{"compound": "InGaZnO4 in a low-density amorphous state at 4.75 g/cm³", "system": "Ga atom (bonded to 4 O; 3.26 Å from the defect) at an O vacancy holding one H (charge -1; as H on metal; the missing O was bonded to 2 In and 1 Ga; nearest metals Ga at 1.6 Å, In at 2.3 Å, Ga at 3.3 Å, In at 3.6 Å and In at 3.7 Å)", "method": "LAK on r²SCAN geometries", "remark": "such values missed their lab check; a learned potential made the glass; metals trap two of the electrons, and in HSE06 such forms are almost never as stable as charge +1", "quadrupole interaction constant C_Q of the ⁷¹Ga nucleus [MHz]": 13.9}
{"compound": "OH-terminated α-cristobalite SiO2(101) bearing 4.9 single Si–OH groups per square nanometer", "system": "surface O atom (bonded to H and Si, and to Ta of the adsorbate; donating an H bond to O; level with the adsorbate-free surface's top heavy atom) beside intact adsorbed TaF5, coverage 0.61 per nm²", "method": "HSE06 ΔSCF on r²SCAN+rVV10 geometries", "remark": "its lab check passed, but had no case like this", "O 1s core-level binding energy (CLBE, from the surface's pre-adsorption vacuum level, aligned to one measured peak) [eV]": 539.82, "oxygen 1s core-electron binding energy shift (ΔCEBE) from the same level in the substrate [eV]": 1.87}